Computed values

optB88-vdW on rev-vdW-DF2 geometries predicts that an ordered monolayer of the thiol C18H38S (R-SH → RS* + ½ H2, R = octadecyl) on bare Ta(110) (5.21 molecules per nm², 2 per cell) (remark: not checked against measurements) has a monolayer formation energy per molecule from the uncoated substrate and the vapor (negative values favorable) of -4.59 eV.
BEEF-vdW on rev-vdW-DF2 geometries predicts that an ordered monolayer of the thiol C7H8S (R-SH → RS* + H*, R = benzyl, H* on a surface anion) on bare rutile SnO2(110) (4.66 molecules per nm², 2 per cell) (remark: not checked against measurements; sensitive to the slab's thickness) has a monolayer formation energy per molecule from the uncoated substrate and the vapor (negative values favorable) of -1.08 eV.
BEEF-vdW on rev-vdW-DF2 geometries predicts that an ordered monolayer of the phosphonic acid C6H2F5O3P (R-PO(OH)2 → RPO3H* + ½ H2, R = pentafluorophenyl) on clean platinum (111) surface (4.28 molecules/nm², 2 per cell) (remark: not checked against measurements) has a monolayer formation energy per molecule from the uncoated substrate and the vapor (negative values favorable) of -0.51 eV and a work function of the unfunctionalized surface of 5.92 eV.
r²SCAN+rVV10 on rev-vdW-DF2 geometries predicts that an ordered monolayer of the carboxylic acid C13H10O2 (R-COOH → RCOO* + ½ H2, R = biphenyl-4-yl) on clean rhodium (111) surface (3.22 molecules/nm², 1 per cell) (remark: not checked against measurements) has a monolayer formation energy per molecule from the uncoated substrate and the vapor (negative values favorable) of -1.58 eV and a work function of the unfunctionalized surface of 5.25 eV.
optB88-vdW on rev-vdW-DF2 geometries predicts that an ordered monolayer of the phosphonic acid C4H11O3P (R-PO(OH)2 → RPO3H* + ½ H2, R = butyl) on clean titanium (0001) surface (3.37 molecules/nm², 1 per cell) (remark: not checked against measurements; r2SCAN+rVV10's magnetism here may be an artefact; a packing that reacted further is lower, so the layer may not last; without spin, though the layer may be magnetic) has a monolayer formation energy per molecule from the uncoated substrate and the vapor (negative values favorable) of -4.41 eV.
r²SCAN+rVV10 on rev-vdW-DF2 geometries predicts that an ordered monolayer of the phosphonic acid C18H39O3P (R-PO(OH)2 → RPO3* + H2, R = octadecyl) on bare Ni(111) (3.21 molecules per nm², 1 per cell) (remark: not checked against measurements) has a monolayer formation energy per molecule from the uncoated substrate and the vapor (negative values favorable) of -2.72 eV and a work function of the unfunctionalized surface of 5.01 eV.
rev-vdW-DF2 gives an ordered monolayer of the carboxylic acid C7HF5O2 (R-COOH → RCOO* + ½ H2, R = pentafluorophenyl) on clean iridium (111) surface (2.62 molecules/nm², 1 per cell) (remark: not checked against measurements; a thicker slab probably binds a little more strongly) a monolayer formation energy per molecule from the uncoated substrate and the vapor (negative values favorable) of -1.10 eV and an area-normalised energy of reaction between the uncoated substrate and the vapour (negative when exothermic) of -2.9 eV/nm².
BEEF-vdW on rev-vdW-DF2 geometries gives an ordered monolayer of the thiol C11H25NS (R-SH → RS* + H*, R = 11-aminoundecyl, H* on a surface anion) on clean (-111) surface of monoclinic ZrO2 (4.51 molecules/nm², 2 per cell) (remark: not checked against measurements; protons moved, so the layer isn't quite the equation's product) a monolayer formation energy per molecule from the uncoated substrate and the vapor (negative values favorable) of -1.30 eV.
rev-vdW-DF2 predicts that an ordered monolayer of the amine C18H39N (R-NH2 → RNH2*, R = octadecyl) on unmodified GaN (10-10) surface (3.04 molecules/nm², 1 per cell) (remark: not checked against measurements; protons moved, so the layer isn't quite the equation's product) has a monolayer formation energy per molecule from the uncoated substrate and the vapor (negative values favorable) of -3.44 eV and an area-normalised energy of reaction between the uncoated substrate and the vapour (negative when exothermic) of -10.5 eV/nm².
rev-vdW-DF2 gives an ordered monolayer of C6H6O (R-OH → RO* + ½ H2, R = phenyl) on bare Mo(110) (4.09 molecules per nm², 2 per cell) (remark: not checked against measurements; a ring has leant over, and binds through its carbons) a monolayer formation energy per molecule from the uncoated substrate and the vapor (negative values favorable) of -2.12 eV and an area-normalised energy of reaction between the uncoated substrate and the vapour (negative when exothermic) of -8.7 eV/nm².
BEEF-vdW on rev-vdW-DF2 geometries gives an ordered monolayer of the amine C12H27N (R-NH2 → RNH2*, R = dodecyl) on bare tetragonal W2N(001), of the β-Mo2N type (3.64 molecules per nm², 2 per cell) (remark: not checked against measurements; the uncoated surface has a lower, rebuilt form) a monolayer formation energy per molecule from the uncoated substrate and the vapor (negative values favorable) of -1.74 eV.
rev-vdW-DF2 predicts that an ordered monolayer of the carboxylic acid C5H10O2 (R-COOH → RCOO* + H*, R = butyl, H* on a surface anion) on unmodified MgO (100) surface (3.25 molecules/nm², 2 per cell) (remark: not checked against measurements) has a monolayer formation energy per molecule from the uncoated substrate and the vapor (negative values favorable) of -1.68 eV and an area-normalised energy of reaction between the uncoated substrate and the vapour (negative when exothermic) of -5.4 eV/nm².
rev-vdW-DF2 gives an ordered monolayer of the sulfonic acid C12H26O3S (R-SO3H → RSO3* + ½ H2, R = dodecyl) on bare Ag(111) (4.63 molecules per nm², 1 per cell) (remark: not checked against measurements) a monolayer formation energy per molecule from the uncoated substrate and the vapor (negative values favorable) of -1.73 eV, an area-normalised energy of reaction between the uncoated substrate and the vapour (negative when exothermic) of -8.0 eV/nm² and a work function of the unfunctionalized surface of 4.77 eV.
r²SCAN+rVV10 on rev-vdW-DF2 geometries gives an ordered monolayer of the thiol C6H6S (R-SH → RS* + ½ H2, R = phenyl) on pristine Ta-terminated θ-TaN (0001) surface (3.84 molecules/nm², 2 per cell) (remark: not checked against measurements; the uncoated surface has a lower, rebuilt form; a ring has leant over, and binds through its carbons) a monolayer formation energy per molecule from the uncoated substrate and the vapor (negative values favorable) of -4.14 eV.
r²SCAN+rVV10 on rev-vdW-DF2 geometries predicts that an ordered monolayer of the carboxylic acid C5H10O2 (R-COOH → RCOO* + H*, R = butyl, H* on a surface anion) on bare rutile GeO2(110) (3.74 molecules per nm², 2 per cell) (remark: not checked against measurements; sensitive to the slab's thickness) has a monolayer formation energy per molecule from the uncoated substrate and the vapor (negative values favorable) of -2.48 eV.
rev-vdW-DF2 gives an ordered monolayer of the thiol C2H6S (R-SH → RS* + ½ H2, R = ethyl) on bare Al(111) (4.15 molecules per nm², 2 per cell) (remark: not checked against measurements; a thicker slab binds a little more weakly) a monolayer formation energy per molecule from the uncoated substrate and the vapor (negative values favorable) of -1.27 eV and an area-normalised energy of reaction between the uncoated substrate and the vapour (negative when exothermic) of -5.3 eV/nm².
optB88-vdW on rev-vdW-DF2 geometries predicts that an ordered monolayer of the amine C4H11N (R-NH2 → RNH2*, R = butyl) on unpassivated (110) face of rutile-structured TiO2 (2.61 molecules/nm², 1 per cell) (remark: not checked against measurements; sensitive to the slab's thickness) has a monolayer formation energy per molecule from the uncoated substrate and the vapor (negative values favorable) of -1.86 eV.
rev-vdW-DF2 gives an ordered monolayer of the sulfonic acid C10H5F17O3S (R-SO3H → RSO3* + ½ H2, R = 1H,1H,2H,2H-perfluorodecyl) on clean cobalt (0001) surface (2.72 molecules/nm², 1 per cell) (remark: not checked against measurements) a monolayer formation energy per molecule from the uncoated substrate and the vapor (negative values favorable) of -2.02 eV, an area-normalised energy of reaction between the uncoated substrate and the vapour (negative when exothermic) of -5.5 eV/nm² and a work function of the unfunctionalized surface of 5.23 eV.
BEEF-vdW on rev-vdW-DF2 geometries gives an ordered monolayer of the phosphonic acid C4H11O3P (R-PO(OH)2 → RPO3H* + ½ H2, R = butyl) on clean copper (110) surface (3.72 molecules/nm², 1 per cell) (remark: not checked against measurements; a thicker slab binds a little more weakly) a monolayer formation energy per molecule from the uncoated substrate and the vapor (negative values favorable) of -1.67 eV.
rev-vdW-DF2 gives an ordered monolayer of the thiol C18H38S (R-SH → RS* + ½ H2, R = octadecyl) on clean niobium (110) surface (5.21 molecules/nm², 2 per cell) (remark: not checked against measurements) a monolayer formation energy per molecule from the uncoated substrate and the vapor (negative values favorable) of -4.02 eV, an area-normalised energy of reaction between the uncoated substrate and the vapour (negative when exothermic) of -20.9 eV/nm² and a work function of the unfunctionalized surface of 4.68 eV.
rev-vdW-DF2 predicts that an ordered monolayer of the phosphonic acid C8H19O3P (R-PO(OH)2 → RPO3H* + ½ H2, R = octyl) on unmodified RuAl (110) surface (3.19 molecules/nm², 2 per cell) (remark: not checked against measurements; r2SCAN+rVV10's magnetism here may be an artefact) has a monolayer formation energy per molecule from the uncoated substrate and the vapor (negative values favorable) of -2.56 eV, an area-normalised energy of reaction between the uncoated substrate and the vapour (negative when exothermic) of -8.2 eV/nm² and a work function of the unfunctionalized surface of 4.97 eV.
BEEF-vdW on rev-vdW-DF2 geometries gives an ordered monolayer of the phosphonic acid C12H27O3P (R-PO(OH)2 → RPO3H* + ½ H2, R = dodecyl) on unmodified NiAl (110) surface (3.46 molecules/nm², 2 per cell) (remark: not checked against measurements) a monolayer formation energy per molecule from the uncoated substrate and the vapor (negative values favorable) of -2.85 eV and a work function of the unfunctionalized surface of 4.91 eV.
r²SCAN+rVV10 on rev-vdW-DF2 geometries gives an ordered monolayer of the phosphonic acid C18H39O3P (R-PO(OH)2 → RPO3H* + ½ H2, R = octadecyl) on bare β-Mo2N(001) (3.69 molecules per nm², 2 per cell) (remark: not checked against measurements; r2SCAN+rVV10's magnetism here may be an artefact; the uncoated surface has a lower, rebuilt form; protons moved, so the layer isn't quite the equation's product) a monolayer formation energy per molecule from the uncoated substrate and the vapor (negative values favorable) of -4.84 eV.
BEEF-vdW on rev-vdW-DF2 geometries predicts that an ordered monolayer of the thiol C12H26S (R-SH → RS* + ½ H2, R = dodecyl) on bare CoSi2(111), ending in a Si-Co-Si trilayer (5.47 molecules per nm², 2 per cell) (remark: not checked against measurements) has a monolayer formation energy per molecule from the uncoated substrate and the vapor (negative values favorable) of -0.43 eV and a work function of the unfunctionalized surface of 5.36 eV.
optB88-vdW on rev-vdW-DF2 geometries gives an ordered monolayer of the phosphonic acid C4H11O3P (R-PO(OH)2 → RPO3H* + H*, R = butyl, H* on a surface anion) on bare α-Al2O3(1-102) (4.11 molecules per nm², 1 per cell) (remark: not checked against measurements) a monolayer formation energy per molecule from the uncoated substrate and the vapor (negative values favorable) of -4.51 eV.
r²SCAN+rVV10 on rev-vdW-DF2 geometries gives an ordered monolayer of the thiol C18H38S (R-SH → RS* + ½ H2, R = octadecyl) on clean ruthenium (0001) surface (5.29 molecules/nm², 1 per cell) (remark: not checked against measurements) a monolayer formation energy per molecule from the uncoated substrate and the vapor (negative values favorable) of -3.70 eV and a work function of the unfunctionalized surface of 5.16 eV.
r²SCAN+rVV10 on rev-vdW-DF2 geometries gives an ordered monolayer of the phosphonic acid C11H25O4P (R-PO(OH)2 → RPO3H* + H*, R = 11-hydroxyundecyl, H* on a surface anion) on unmodified AlN (10-10) surface (4.32 molecules/nm², 2 per cell) (remark: not checked against measurements; protons moved, so the layer isn't quite the equation's product; the molecules pull a cation off the surface, and may etch it) a monolayer formation energy per molecule from the uncoated substrate and the vapor (negative values favorable) of -6.87 eV.
optB88-vdW on rev-vdW-DF2 geometries gives an ordered monolayer of the alcohol C8H18O (R-OH → RO* + H*, R = octyl, H* on a surface anion) on bare (010) facet of the β polymorph of Ga2O3 (1.46 molecules/nm², 1 per cell) (remark: not checked against measurements; the uncoated surface has a lower, rebuilt form; includes a rearrangement of the surface) a monolayer formation energy per molecule from the uncoated substrate and the vapor (negative values favorable) of -3.44 eV.
r²SCAN+rVV10 on rev-vdW-DF2 geometries predicts that an ordered monolayer of the phosphonic acid C12H24F3O3P (R-PO(OH)2 → RPO3H* + ½ H2, R = 12,12,12-trifluorododecyl) on unmodified TiN (100) surface (3.74 molecules/nm², 1 per cell) (remark: not checked against measurements) has a monolayer formation energy per molecule from the uncoated substrate and the vapor (negative values favorable) of -4.33 eV and a work function of the unfunctionalized surface of 2.80 eV.
optB88-vdW on rev-vdW-DF2 geometries gives an ordered monolayer of the carboxylic acid C7HF5O2 (R-COOH → RCOO* + H*, R = pentafluorophenyl, H* on a surface anion) on clean (001) surface of monoclinic HfO2 (3.79 molecules/nm², 2 per cell) (remark: not checked against measurements; the surface may rebuild to a lower form; includes a rearrangement of the surface) a monolayer formation energy per molecule from the uncoated substrate and the vapor (negative values favorable) of -3.13 eV.
rev-vdW-DF2 gives an ordered monolayer of the alkyne C12H5F17 (Si-H* + R-C≡CH → Si-CH=CHR*, R = 1H,1H,2H,2H-perfluorodecyl) on H-passivated Si(110) surface with one H per top-layer Si (2.39 molecules/nm², 1 per cell) (remark: not checked against measurements) a monolayer formation energy per molecule from the uncoated substrate and the vapor (negative values favorable) of -2.67 eV and an area-normalised energy of reaction between the uncoated substrate and the vapour (negative when exothermic) of -6.4 eV/nm².
rev-vdW-DF2 gives an ordered monolayer of the phosphonic acid C4H11O3P (R-PO(OH)2 → RPO3H* + ½ H2, R = butyl) on unmodified ZrN (100) surface (4.77 molecules/nm², 1 per cell) (remark: not checked against measurements) a monolayer formation energy per molecule from the uncoated substrate and the vapor (negative values favorable) of -4.12 eV, an area-normalised energy of reaction between the uncoated substrate and the vapour (negative when exothermic) of -19.7 eV/nm² and a work function of the unfunctionalized surface of 2.73 eV.